## sinoite (Si2N2O), vacancy–fluorine defect pair (VSi–FO), -2 charge state, S = 1/2, symmetry close to C1
r2SCAN on HSE06 geometries results
sum of F atomic spin populations: 0.00 electrons
sum of N atomic spin populations: 0.97 electrons
sum of O atomic spin populations: 0.00 electrons
sum of Si atomic spin populations: 0.02 electrons

## beta-Si3N4, mercury-on-silicon substitution (HgSi), lowest-energy configuration for each charge state
HSE results
remark: the supercell may bias an open shell's anisotropy; not checked against measurements
lowest of the three principal elastic dipole components, charge -1, Fermi level pinned to the VBM (positive = lattice dilation): 16.7 eV
middle principal elastic dipole moment at charge -1, Fermi level at VBM (sign convention: positive expands the crystal): 28.4 eV
P_max(q = -1, E_F = E_VBM), largest eigenvalue of the elastic dipole tensor (positive = expansion): 29.0 eV

## a-InGaZnO4 (low density, 4.75 g/cc), O atom (bonded to 2 Ga and 2 Zn; to 2 Ga and 1 Zn without the defect; 3.43 Å from the defect) at interstitial H (charge -1; as a hydroxyl; nearest metals Ga at 2.4 Å, Zn at 2.5 Å, In at 2.5 Å, Zn at 3.0 Å and In at 3.0 Å)
r²SCAN results
remark: not checked against measurements; a learned potential made the glass; it may ionize in a larger cell; metals trap two of the electrons, and in HSE06 such forms are almost never as stable as charge +1; without the cell's charged background, about 0.2 eV higher per unit of positive charge; with the core hole its sign may differ
O 1s binding energy shift in the initial-state approximation, relative to the O mean in the pristine film: -0.02 eV
initial-state oxygen 1s core-electron binding energy minus that of the same atom without the defect: -0.18 eV

## bare Ge(100) with tilted surface dimers in a p(2×2) arrangement, etch step (*Ge)2(*GeCl)GeCl → (*Ge)2GeCl2 + *Ge (Cl moving from its neighbour; once the site has reacted with 1 Cl2), in-plane supercell area: 1.28 nm2
r2SCAN+rVV10 results
germanium-chlorine distance in the transition-state geometry, for the bond that forms: 2.31 Å
Ge-Cl separation at the saddle point (bond broken in the reaction): 2.80 Å
lower bound on the barrier's imaginary frequency along the reaction coordinate at the transition state: 53 cm^-1

## polar orthorhombic (Pca21) HfO2 with Sc on 3.12% of the cation sites and F on 1.56% of the anion sites, stress-free, one quasi-random Hf31ScO63F cell, uniform polarization reversal with the polar and spacer layers swapping roles
r2SCAN+rVV10 results
remark: another path to the same state is lower
V_TS per cation: 35.14 Å3
calculated band gap E_g (at the transition state): 5.57 eV

## a-In–Ga–Zn–O with cation ratio In:Ga:Zn = 4:2:3, Ga atom (bonded to 4 O; 3.36 Å from the defect) at an O vacancy holding one H (charge -1; as H on metal; the missing O was bonded to 3 In; nearest metals In at 1.4 Å, In at 2.1 Å, In at 2.3 Å, Zn at 2.9 Å and Zn at 3.3 Å)
r²SCAN results
remark: not checked against measurements; a learned potential made the glass; it may ionize in a larger cell; metals trap two of the electrons, and in HSE06 such forms are almost never as stable as charge +1; without the cell's charged background, about 0.2 eV higher per unit of positive charge; with the core hole its sign may differ
Ga 1s binding energy shift in the initial-state approximation, relative to the Ga mean in the pristine film: -0.36 eV
initial-state gallium 1s core-electron binding energy minus that of the same atom without the defect: -0.10 eV

## polar orthorhombic (Pca21) HfO2 with Al on 6.25% of the cation sites and compensating vacancies on 1.56% of the O sites, (001) film at -2% biaxial strain, one quasi-random Hf30Al2O63 cell
GGA-PBEsol results
remark: not checked against measurements
mean static dielectric constant at fixed strain: 22.6
through-thickness static dielectric constant at fixed strain: 25.9
direction-averaged optical permittivity: 5.05
low-frequency dielectric constant along [100], the long axis, at constant strain: 19.2
ε_22^S (static): 22.5
static dielectric tensor component ε_33 at fixed strain, with 3 along the polar axis c: 25.9

## C (space group Fd-3m, No. 227), substitutional boron dopant (BC), charge 0, 1 unpaired e⁻, defect conc. 1E20/cm³
r2SCAN + T-matrix and Boltzmann transport results
remark: this method missed its lab check; leaves out scattering by the defect's spin or reorientation; the change in the bonds probably reaches beyond the atoms calculated; rough, as its electronic state depends on the k-points; the force constants are rough; sensitive to a small gap between the defect's levels
κ_lat at 300 K with boundary scattering (L = 20 nm): 71.2 W m-1 K-1
κ_lat at 300 K with boundary scattering (L = 100 nm): 244 W m-1 K-1
κ_lat at 300 K with boundary scattering (L = 1000 nm): 698 W m-1 K-1